DFT results

Compound, Space group, System, Functional, Remark, "S (900 K, doping 1e+18 cm⁻³) [μV/K]", "S (900 K, doping 1e+19 cm⁻³) [μV/K]", "S (900 K, doping 1e+20 cm⁻³) [μV/K]", "S (900 K, doping 1e+21 cm⁻³) [μV/K]"
triclinic Na2UW2O10, P-1, negative charge carriers (e⁻), HSE06 with spin–orbit coupling, "The electrons are so heavy that they may hop rather than move in bands, which the calculation assumes", -809, -611, -412, -209